Task: estimate the DLPNO-CCSD(T)/CBS//B3LYP-D4 plus ωB97M-V/SMD solvation result for the SiF3-N(SiH3)2 + H3O⁺ acid hydrolysis reaction in water (Si–N cleavage, silicon nitride cluster model) (2 added explicit waters, c(etchant) = 1 mol/L, along the associative path) (remark: this method missed its lab check).
Answer: ΔG‡ of TS4 (Si–N bond scission) measured from the separated reactants at 25 °C 45.7 kJ mol⁻¹ and ΔG_PC relative to isolated reactants (T = 25 °C) -9.7 kJ mol⁻¹

Task: estimate the PBE0-D3(BJ)/SMD//B3LYP-D4 result for Si–Si bond cleavage in the SiGe cluster model SiF3-Si(SiH3)(GeH3)2 by HF2⁻ in aqueous solution (3 added explicit waters, c(etchant) = 1 mol/L, along the associative path) (remark: this method missed its lab check).
Answer: Gibbs energy of the fourth transition state relative to the separated reactants, Si-O forms and H transfer, 25 °C 28.1 kJ mol⁻¹, ΔG_INT4 relative to infinitely separated reactants (bond cleaved, new group on the centre), 25 °C 20.4 kJ mol⁻¹, Gibbs free energy change from the isolated reactants to the fifth transition state, which involves 2 hydrogen transfers, at 25 °C 31.9 kJ mol⁻¹ and ΔG_PC relative to isolated reactants (T = 25 °C) -108.2 kJ mol⁻¹

Q: What does PBE0-D3(BJ)/SMD//B3LYP-D4 give for the cleavage of the Si–O bond in the Hf silicate model cluster Si(OH)3-OHf(OH)3 by aqueous H3PO4 (3 added explicit waters, c(etchant) = 1 mol/L, along the associative path) (remark: this method missed its lab check; includes the metal's uptake of water; the metal may hold too few waters; forms with a further bridge, which can be much lower, were left out)?
A: The ΔG‡ of TS4 (Si–O bond scission) measured from the separated reactants at 25 °C is 16.6 kJ mol⁻¹.

Q: What does ωB97M-V/SMD//B3LYP-D4 give for Si–O bond cleavage in SiF3-OSi(OH)3 (a cluster model of SiO2) by HF in aqueous solution (4 added explicit waters, c(etchant) = 1 mol/L, along the associative path) (remark: this method missed its lab check)?
A: The ΔG‡ of TS4 (Si–O bond scission) measured from the separated reactants at 25 °C is 11.0 kJ mol⁻¹ and the ΔG_PC relative to isolated reactants (T = 25 °C) is -0.2 kJ mol⁻¹.

Task: estimate the r2SCAN-D4/SMD//B3LYP-D4 result for the H2PO4⁻-induced splitting of the Si–N bond of the water-solvated silicon nitride cluster Si(NH2)2F-N(SiH3)2 (3 added explicit waters, c(etchant) = 1 mol/L, along the associative path) (remark: this method missed its lab check; in ωB97M-V/SMD it lies below a neighboring minimum, so is no barrier from that side).
Answer: fourth transition-state free energy with respect to infinitely separated reactants (hydrogen transfer, 25 °C) -39.4 kJ mol⁻¹

Task: estimate the PBE0-D3(BJ)/SMD//B3LYP-D4 result for Hf silicate Hf-O scission by HF2⁻ (HfF3-OSi(OH)3 cluster, aqueous phase) (3 additional explicit waters, etchant concentration 1 mol/L, via initial coordination of the entering group to the metal) (remark: this method missed its lab check; includes the metal's uptake of water; the metal may hold too few waters; forms with a further bridge, which can be much lower, were left out).
Answer: ΔG‡ of TS4 (Hf–O bond scission) measured from the separated reactants at 25 °C -88.3 kJ mol⁻¹

Task: estimate the r2SCAN-D4/SMD//B3LYP-D4 result for the aqueous cleavage of the Ge-O bond of Ge(OH)F2-OGe(OH)3 (a cluster model of GeO2) by HF2⁻ (3 further explicit waters, etchant at 1 mol/L, associative path) (remark: this method missed its lab check).
Answer: Gibbs energy of the fourth transition state relative to the separated reactants, Ge-F forms and H transfer, 25 °C -32.9 kJ mol⁻¹, ΔG for forming the fourth intermediate, an adduct, from the isolated reactants at 25 °C -69.8 kJ mol⁻¹, G_rel (TS5, H transfer, 25 °C, zero at separated reactants) -58.2 kJ mol⁻¹, G(fifth intermediate, adduct) − G(separated reactants) at 25 °C -63.2 kJ mol⁻¹ and ΔG(TS6, Ge–O cleavage) vs. separated reactants at 25 °C -39.5 kJ mol⁻¹

Q: What does ωB97M-V/SMD//B3LYP-D4 give for the aqueous cleavage of the Si-N bond of SiF3-NHSiH3 (a cluster model of silicon nitride) by acid hydrolysis with H3O⁺ (6 further explicit waters, etchant at 1 mol/L, associative path) (remark: this method missed its lab check; no saddle was found, so a constrained structure stands in for it)?
A: The ΔG‡ of TS4 (Si–N bond scission) measured from the separated reactants at 25 °C is 5.8 kJ mol⁻¹.

Q: What does PBE0-D3(BJ)/SMD//B3LYP-D4 give for the aqueous cleavage of the Si-N bond of Si(NH2)F2-NHSiH3 (a cluster model of silicon nitride) by F⁻ with NH4⁺ (3 further explicit waters, etchant at 1 mol/L, its parts already together, associative path) (remark: this method missed its lab check)?
A: The fourth transition-state free energy with respect to infinitely separated reactants (hydrogen transfer, 25 °C) is -23.6 kJ mol⁻¹, the ΔG for forming the fourth intermediate, an adduct, from the isolated reactants at 25 °C is -40.2 kJ mol⁻¹, the ΔG of TS5 (Si–N cleavage) vs. separated reactants at 25 °C is -12.3 kJ mol⁻¹ and the ΔG_PC relative to isolated reactants (T = 25 °C) is -50.8 kJ mol⁻¹.

Task: estimate the LC-ωPBE-D3(BJ)/SMD//B3LYP-D4 result for the H2F3⁻-induced splitting of the Si–N bond of the water-solvated silicon nitride cluster Si(NH2)(OH)2-N(SiH3)2 (3 added explicit waters, c(etchant) = 1 mol/L, along the associative path) (remark: this method missed its lab check; in ωB97M-V/SMD it lies below a neighboring minimum, so is no barrier from that side).
Answer: ΔG‡ of TS4 (Si–N bond scission) measured from the separated reactants at 25 °C -31.0 kJ mol⁻¹

Task: estimate the r2SCAN-D4/SMD//B3LYP-D4 result for the aqueous cleavage of the Al-P bond of AlCl2(H2O)-PH2 (a cluster model of AlP) by H3PO4 (3 further explicit waters, etchant at 1 mol/L, a path on which the metal first binds the new group) (remark: this method missed its lab check; no saddle was found, so a constrained structure stands in for it; in ωB97M-V/SMD it lies below a neighboring minimum, so is no barrier from that side; includes the metal's uptake of water; the metal may hold too few waters).
Answer: ΔG‡ of TS4 (Al–P bond scission) measured from the separated reactants at 25 °C -100.4 kJ mol⁻¹

Q: What does LC-ωPBE-D3(BJ)/SMD//B3LYP-D4 give for Si–N bond rupture upon HF attack on the silicon nitride model compound Si(NHSiH3)F2-NHSiH3 in aqueous media (3 added explicit waters, c(etchant) = 1 mol/L, along the associative path) (remark: this method missed its lab check)?
A: The ΔG‡ of TS4 (Si–N bond scission) measured from the separated reactants at 25 °C is 10.1 kJ mol⁻¹.

Q: What does ωB97M-V/C-PCM//B3LYP-D4 give for the aqueous reaction SiF2NH(SiH2NH) (ring cluster model of silicon nitride) + H3PO4 with Si–N cleavage at SiF2-NH (3 added explicit waters, c(etchant) = 1 mol/L, along the associative path) (remark: this method missed its lab check)?
A: The free energy of the fourth transition state (forming the Si–O bond) with respect to the isolated reactants at 25 °C is -16.7 kJ mol⁻¹, the ΔG for forming the fourth intermediate, an adduct, from the isolated reactants at 25 °C is -100.4 kJ mol⁻¹, the ΔG of TS5 (Si–N cleavage) vs. separated reactants at 25 °C is -88.4 kJ mol⁻¹ and the ΔG_PC relative to isolated reactants (T = 25 °C) is -83.9 kJ mol⁻¹.

Q: What does LC-ωPBE-D3(BJ)/SMD//B3LYP-D4 give for the aqueous cleavage of the Si-N bond of Si(NH2)F2-NHSiH3 (a cluster model of silicon nitride) by HF with HCl (3 further explicit waters, etchant at 1 mol/L, its parts already together, associative path) (remark: this method missed its lab check)?
A: The free energy of the fourth transition state (Si–N bond breaking with hydrogen transfer) with respect to the isolated reactants at 25 °C is -47.7 kJ mol⁻¹ and the ΔG_PC relative to isolated reactants (T = 25 °C) is -108.2 kJ mol⁻¹.

Task: estimate the PBE0-D3(BJ)/SMD//B3LYP-D4 result for the breaking of the Si–N bond by an aqueous H2F3⁻ ion in a Si(OSiH3)2(NH2)-NHSiH3 cluster representing silicon oxynitride (3 added explicit waters, c(etchant) = 1 mol/L, along the associative path) (remark: this method missed its lab check).
Answer: ΔG‡ of TS4 (Si–N bond scission) measured from the separated reactants at 25 °C -20.5 kJ mol⁻¹ and ΔG_PC relative to isolated reactants (T = 25 °C) -82.2 kJ mol⁻¹

Task: estimate the ωB97M-V/SMD//B3LYP-D4 result for the aqueous cleavage of the Si-O bond of SiF3-OSiH3 (a cluster model of SiO2) by NH2OH (by its O) (3 further explicit waters, etchant at 1 mol/L, associative path) (remark: this method missed its lab check; in ωB97M-V/SMD it lies below a neighboring minimum, so is no barrier from that side).
Answer: Gibbs free energy of the fourth transition state (2 H transfers) relative to the separated reactants at 25 °C 16.6 kJ mol⁻¹ and G_rel (TS5, H transfer, 25 °C, zero at separated reactants) 14.1 kJ mol⁻¹